Calculated properties

AlGeS2 [R-3m] (using the AlSnS2 cell parameters) was studied in HSE06 (remark: doubtful: the average over energy may be far from the value at the Fermi level itself, and can even change the other way), where its density of states within about 0.2 eV of the Fermi level equals 0.210 states/eV per atom.
Within PBEsol, Sc2SnAs [R-3m] is found to have a density of states within about 0.2 eV of the Fermi level of 0.371 states/eV per atom, a mean Fermi velocity of 5.073 10⁵ m/s, a shear modulus (Hill average) of 37.78 GPa, a Young's modulus (Hill average) of 97.42 GPa, an elastic constant C11 of 122.0 GPa and an elastic constant C12 of 43.74 GPa.
Within r2SCAN, Nb2IrZn [P4/mmm] is found to have a density of states within about 0.2 eV of the Fermi level of 0.742 states/eV per atom, a mean Fermi velocity of 4.660 10⁵ m/s, a Drude plasma energy (mean over directions) of 5.915 eV, a Drude plasma energy (in the basal plane) of 6.502 eV, a Drude plasma energy (along c) of 4.517 eV and a resistivity times mean free path, ρλ (mean over directions) of 7.848 10⁻¹⁶ Ω m².
Within HSE03, BaPt2Au4 [I4/mmm] is found to have a density of states within about 0.2 eV of the Fermi level of 0.341 states/eV per atom.
Within PBEsol, Sr2Li2CoO2S2 [I4/mmm] (+1.5% uniaxial strain along [001]) is found to have a density of states within about 0.2 eV of the Fermi level of 0.283 states/eV per atom, a spin polarisation near the Fermi level of -67.95 %, a largest spin moment on one atom of 1.605 μB, an energy relative to the unstrained cell of 0.769 meV/atom and a uniaxial stress, positive in tension of 1.270 GPa.
Within MVS, MgSnSbBi [R3m] is found to have a density of states within about 0.2 eV of the Fermi level of 0.076 states/eV per atom.
Zr2CB [Pmma] was studied in HSE06, where its density of states within about 0.2 eV of the Fermi level equals 0.326 states/eV per atom.
Within optB88-vdW, NiCu3Ag2 [P-3m1] (+2% uniaxial strain along [0001]) is found to have a density of states within about 0.2 eV of the Fermi level of 0.478 states/eV per atom, an energy relative to the unstrained cell of 2.655 meV/atom and a uniaxial stress, positive in tension of 2.785 GPa.
Within vdW-DF-cx, Hf2Ta3N4 [P-3m1] (using the Hf2Zr3N4 cell parameters) is found to have a density of states within about 0.2 eV of the Fermi level of 0.372 states/eV per atom.
Within r2SCAN+SOC, Ti2InC MAX phase (under uniaxial strain of -2.25% in the [0001] direction) is found to have a density of states within about 0.2 eV of the Fermi level of 0.291 states/eV per atom, an energy relative to the unstrained cell of 6.180 meV/atom and a uniaxial stress, positive in tension of -5.902 GPa.
Within r2SCAN, Ag2As [P4/nmm] is found to have a density of states within about 0.2 eV of the Fermi level of 0.405 states/eV per atom, a Drude plasma energy (mean over directions) of 5.557 eV, a Drude plasma energy (in the basal plane) of 5.949 eV, a Drude plasma energy (along c) of 4.677 eV, a resistivity times mean free path, ρλ (mean over directions) of 12.41 10⁻¹⁶ Ω m² and a resistivity times mean free path, ρλ (in the basal plane) of 11.18 10⁻¹⁶ Ω m².
Within r2SCAN, CaF2-type PtGa2 (under uniaxial strain of +1% in the [001] direction) is found to have a density of states within about 0.2 eV of the Fermi level of 0.355 states/eV per atom, a mean Fermi velocity of 11.27 10⁵ m/s, a Drude plasma energy (mean over directions) of 8.499 eV, a Drude plasma energy (in the basal plane) of 8.419 eV, a Drude plasma energy (along c) of 8.656 eV and a resistivity times mean free path, ρλ (mean over directions) of 8.101 10⁻¹⁶ Ω m².
Ti3Ga2 [R-3m] was studied in PBEsol, where its density of states within about 0.2 eV of the Fermi level equals 0.913 states/eV per atom, its spin polarisation near the Fermi level equals -3.08 %, its shear modulus (Hill average) equals 50.17 GPa, its Young's modulus (Hill average) equals 133.0 GPa, its elastic constant C11 equals 225.0 GPa and its elastic constant C12 equals 103.9 GPa.
L12 TiPd3 [Pm-3m] was studied in r2SCAN, where its density of states within about 0.2 eV of the Fermi level equals 0.509 states/eV per atom, its mean Fermi velocity equals 2.244 10⁵ m/s, its Drude plasma energy (mean over directions) equals 2.684 eV and its resistivity times mean free path, ρλ (mean over directions) equals 30.84 10⁻¹⁶ Ω m².
Within HSE12s+SOC, MgLuPt2Al2 [P-3m1] is found to have a density of states within about 0.2 eV of the Fermi level of 0.370 states/eV per atom.
Within PBEsol+D3, Te2Se [Cmcm] is found to have a density of states within about 0.2 eV of the Fermi level of 0.652 states/eV per atom.
Zr3W [Immm] was studied in PBEsol, where its density of states within about 0.2 eV of the Fermi level equals 1.167 states/eV per atom, its mean Fermi velocity equals 3.683 10⁵ m/s, its Drude plasma energy (mean over directions) equals 5.185 eV and its resistivity times mean free path, ρλ (mean over directions) equals 8.328 10⁻¹⁶ Ω m².
Within r2SCAN, MoNi2Al [P4/mmm] (sheared by +1.5% between the [110] and [001] axes) is found to have a density of states within about 0.2 eV of the Fermi level of 0.757 states/eV per atom, a mean Fermi velocity of 3.852 10⁵ m/s, an energy relative to the unstrained cell of 1.351 meV/atom and a shear stress of 2.352 GPa.
Within TM, ZrTaAg [P4/nmm] is found to have a density of states within about 0.2 eV of the Fermi level of 0.902 states/eV per atom.
Within optB86b-vdW, CdSn2As2 [R-3m] is found to have a density of states within about 0.2 eV of the Fermi level of 0.291 states/eV per atom.
SrZn3Al [I4mm] was studied in optB88-vdW, where its density of states within about 0.2 eV of the Fermi level equals 0.474 states/eV per atom.
Within PBEsol, TiZrTa2Si2 [I4mm] is found to have a density of states within about 0.2 eV of the Fermi level of 0.499 states/eV per atom, a shear modulus (Hill average) of 54.72 GPa, a Young's modulus (Hill average) of 147.8 GPa, an elastic constant C11 of 204.4 GPa, an elastic constant C12 of 193.4 GPa and an elastic constant C13 of 85.59 GPa.
ZrHf2Ru3 [P4/mmm] (using the ZrTi2Ru3 cell parameters) was studied in HSE12s, where its density of states within about 0.2 eV of the Fermi level equals 0.195 states/eV per atom.
Within HSE06, ZrMo3C4 [I4/mmm] is found to have a density of states within about 0.2 eV of the Fermi level of 0.439 states/eV per atom.
ScNiCu [Imma] was studied in r2SCAN, where its density of states within about 0.2 eV of the Fermi level equals 0.569 states/eV per atom, its Drude plasma energy (mean over directions) equals 4.058 eV and its resistivity times mean free path, ρλ (mean over directions) equals 12.51 10⁻¹⁶ Ω m².
MoSi3C4 [P3m1] was studied in GFN1-xTB (tight binding), where its density of states within about 0.2 eV of the Fermi level equals 0.323 states/eV per atom.
SrNiSi [P4/nmm] was studied in LDA, where its density of states within about 0.2 eV of the Fermi level equals 0.582 states/eV per atom.
Cu3AsTe4 [I-42m] (under uniaxial strain of -1% in the [100] direction) was studied in HSE06, where its density of states within about 0.2 eV of the Fermi level equals 0.140 states/eV per atom.
HfNb2MoO6 [R3] (using the HfV2MoO6 cell parameters) was studied in r2SCAN+D3(BJ) (remark: doubtful: the cells may be in different spin or electronic states, so their differences needn't come from the stated change), where its density of states within about 0.2 eV of the Fermi level equals 0.520 states/eV per atom.
Y2ZnIn [P4/mmm] was studied in HSE06, where its density of states within about 0.2 eV of the Fermi level equals 0.513 states/eV per atom, its mean Fermi velocity equals 4.745 10⁵ m/s, its shear modulus (Hill average) equals 39.51 GPa, its Young's modulus (Hill average) equals 97.87 GPa, its elastic constant C11 equals 91.50 GPa and its elastic constant C12 equals 46.00 GPa.
Within HSE06, BaPt2Zn3 [P6/mmm] is found to have a density of states within about 0.2 eV of the Fermi level of 0.331 states/eV per atom.
InPd [P6_3/mmc] (using the InCu cell parameters) was studied in r2SCAN+rVV10, where its density of states within about 0.2 eV of the Fermi level equals 0.336 states/eV per atom and its mean Fermi velocity equals 9.623 10⁵ m/s.